bare rutile-phase SnO₂ (110) substrate, Mo atom (in F5Mo; bonded to 5 F, and to O of the surface) of reacted MoF6 (split into F5Mo (on O and Sn) and F (on Sn)), at a coverage of 0.78/nm²
functional: r²SCAN ΔSCF on r²SCAN+rVV10 geometries
remark: not checked against measurements; other products may be lower; less sure, as electrons probably drifted into a level that the hole pulls down; less sure for a transition metal in a compound
XPS chemical shift of Mo 3d5/2 vs. Mo bonded to 6 F in MoF₆(g): -3.04 eV
final-state term of ΔBE(Mo 3d5/2) vs. gas-phase MoF₆ (reference Mo bonded to 6 F): -2.93 eV

amorphous InZnO_x (In/Zn = 5/1), In atom (bonded to 5 O; to 4 O without the defect; 3.12 Å from the defect) at interstitial H (charge -1; as H on metal; nearest metals Zn at 1.7 Å, In at 2.2 Å, In at 2.4 Å, Zn at 3.1 Å and In at 3.1 Å)
functional: DFT-r2SCAN
remark: not checked against measurements; a learned potential made the glass; usually not the lowest form at this charge; includes a lasting rearrangement of the glass; without the cell's charged background, about 0.2 eV higher per unit of positive charge; with the core hole its sign may differ
initial-state ΔBE(In 1s) vs. the In mean in the defect-free film: -0.14 eV
initial-state In 1s core-level shift (CLS) from the same atom's binding energy in the pristine structure: -0.04 eV

baddeleyite (O₂Zr), germanium–germanium complex (GeZr–GeZr), charge 0, atom: O with 1 Ge at 1.88 Å and 2 Zr at 2.20 to 2.22 Å, 1.9 Å from the defect
functional: HSE06 ΔSCF on r²SCAN geometries
remark: such values missed their lab check
O 1s BE shift referenced to the same crystallographic site in the pristine host: -0.12 eV
ΔEB(O 1s) relative to the perfect-crystal O site average: 0.13 eV

GaN(10-10) terminated by one F per surface Ga atom and one H per surface N atom, recoil ejection of F from the surface, T = 0 K, cell area A = 0.99 nm², outward recoil ⊥ surface, outermost F bound to 1 surface Ga
functional: PBEsol on r²SCAN geometries
remark: not checked against measurements
ΔE for removal of neutral F to infinity (all atoms frozen): 5.99 eV

rutile GeO₂, interstitial vanadium atom, at the lowest point of the migration energy curve
functional: DFT-HSE06
remark: not checked against measurements
relaxation volume (charge state +2, electron reservoir at the VBM): 18.8 Å3
relaxation volume at charge +2, Fermi level at the bottom of the conduction band: 35.7 Å3

HfO₄Zr (Pc), substitutional lanthanum impurity at the hafnium site (LaHf), spin magnetic moments of 1 and 0 μB in charge states 0 and -1, respectively
functional: DFT-r2SCAN
remark: the same atoms are lower as another defect; such barriers missed their lab check, and real ones can be far lower
classical barrier to electron trapping by the defect in charge state 0, from configuration-coordinate curves: 1.48 eV

In₂O₃ in the amorphous state, O atom (bonded to 3 In; 2.81 Å from the defect) at an O vacancy holding one H (charge +1; as H on metal; the missing O was bonded to 4 In; nearest metals In at 2.1 Å, In at 2.1 Å, In at 2.4 Å, In at 2.5 Å and In at 3.5 Å)
functional: HSE06 on r²SCAN geometries
remark: such values missed their lab check; a learned potential made the glass
¹⁷O NMR quadrupolar coupling parameter C_Q: 5.56 MHz

Ga₂O₃ in the amorphous state, O atom (neighbours Ga at 1.84 Å (which has 4 O), Ga at 1.92 Å (5 O), Ga at 1.98 Å (3 O); 3.33 Å from the defect) at an O vacancy holding one H (charge 0; as H on metal; the missing O was bonded to 3 Ga; nearest metals Ga at 1.7 Å, Ga at 2.5 Å, Ga at 2.7 Å, Ga at 3.2 Å and Ga at 3.7 Å)
functional: DFT-r2SCAN
remark: a learned potential made the glass; this form is never the stable one in HSE06
l = 0 component of the spin population in the atom's PAW augmentation sphere: 0.010 electrons
p spin population ρp inside the atom's PAW sphere: 0.051 electrons

MgSe₄Zn₃ (P-43m), substitutional niobium impurity at the zinc site (NbZn), alloy with ordered site occupancies
functional: DD-RSH-CAM
nearest-neighbour distance dNN of Nb (neighbour: Se), charge +3: 2.41 Å
off-center displacement of Nb (charge state +3): 0.02 Å
nearest-neighbour distance dNN of Nb (neighbour: Se), charge +2: 2.47 Å
off-center displacement of Nb (charge state +2): 0.01 Å
nearest-neighbour distance dNN of Nb (neighbour: Se), charge +1: 2.54 Å
off-center displacement of Nb (charge state +1): 0.01 Å

anatase (O₂Ti), substitutional nitrogen impurity at the oxygen site (NO), total magnetic moment 1 μB for q = +6 and 0 μB for q = +5, metastable configuration at q = +6
functional: DFT-HSE06
remark: it has rearranged away from the named sites; one charge is never the lowest (negative U); an unsure charge correction; the carrier changes its orbital on the way; the host also self-traps holes; such barriers missed their lab check, and real ones can be far lower
classical hole trapping barrier from configuration-coordinate potential energy curves, defect charge +5 before capture: 0.13 eV

OH-terminated α-cristobalite SiO₂(101) bearing 4.9 single Si–OH groups per square nanometer, Hf atom (in C4H11HfO2; bonded to H and 2 O, and to 2 O of the surface) of the adsorbed product of the step O-Hf(OEt)3* → O-HfH(OEt)2* + MeCH=O (earlier: Hf(OEt)4 monomer binds at O-H and loses OEt as EtOH), at a coverage of 0.61/nm²
functional: r²SCAN on r²SCAN+rVV10 geometries
remark: the product may have lower forms
ground-state partial charge on Hf from Bader analysis: 2.48 e
q_Bader(Hf) with the core hole (hole charge included): 2.57 e
Bader electrons gained by the adsorbate upon core-hole creation (overestimates the charge transfer): 0.27

AlN, carbon–carbon complex (CN–CN), charge +3, Cs symmetry, atom: the other of the defect's two C, with 1 C and 4 Al as neighbours
functional: DFT-r2SCAN
on-site force constant along the stiffest axis (all other atoms fixed): 46.4 eV/Å²
self-force constant along the middle principal axis with the rest of the lattice frozen: 12.3 eV/Å²
self-force constant along the softest principal axis with the rest of the lattice frozen: 5.36 eV/Å²

transition state of the gas-phase reaction Al(CH3CH(CH3)O)(CH3)2 + Si(OH)3(Si(OH)3) → Al(CH3CH(CH3)O)(Si(OH)3)(CH3) + Si(OH)3(CH3), singlet path, step 2 of 2; second reactant: a molecular model of an oxygen vacancy, which is an Si-Si bond; surface modeled: silica
functional: ωB97X-D3(BJ)
remark: another of the model's groups binds in the highest saddle, which may lie too low
Al–C distance (bond broken in the reaction): 3.88 Å
Al-C MBO (bond broken on reaction): 0.00
scissile Si–Si bond distance: 3.15 Å
Mayer bond index of the scissile Si–Si bond: 0.21
r(Al–Si) for the bond made in the reaction: 2.39 Å
Mayer bond order of the new Al–Si bond made by the reaction: 0.71

zincblende GeSi (F-43m), substitutional copper impurity at the silicon site (CuSi), atomically ordered alloy, net magnetization 0 μB/cell (q = -1), 1 μB/cell (q = -2)
functional: DFT-r2SCAN
remark: the spin is unsure; such energies were too low in their lab check
vertical emission energy for recombination of a conduction band electron with the defect in charge state -1: 0.16 eV
E_opt (vertical), electron photoionization to the conduction band from charge -2: 0.27 eV
vertical emission energy for radiative hole capture at charge state -2: 0.51 eV
E_opt (vertical), hole photoionization to the valence band from charge -1: 0.61 eV

CaO (Fm-3m), mode I cleavage on (110), cleaved between atomic layers 1.69 Å apart, each surface terminated by both Ca and O
functional: DFT-r2SCAN
remark: on a k-mesh that may miss the band edges
calculated Eg with the two halves rigidly pulled apart by 1.4 Å: 3.24 eV
calculated Eg with the two halves rigidly pulled apart by 1.9 Å: 2.67 eV
calculated Eg with the two halves rigidly pulled apart by 2.6 Å: 2.18 eV
calculated Eg with the two halves rigidly pulled apart by 3.6 Å: 1.94 eV

AlIr (Pm-3m), vacancy-mediated migration of copper, substitutional on the Al site, paired with V_Al
functional: PBEsol on r²SCAN geometries
remark: the same calculation in r2SCAN missed its lab check; may not be converged with the cell's size; an upper bound
activation energy of diffusion at a fixed vacancy concentration: 2.66 eV